DFT results

| compound | case | theory | remark | mixing enthalpy ΔH_mix with respect to Al₂TeSe and Al₂TeS in the same 2D structure [meV atom⁻¹] |
|---|---|---|---|---|
| Al₆Te₃SeS₂ | free-standing 2D crystal | WC | doubtful: the cell and its end members may not have kept one structure | -2.085 |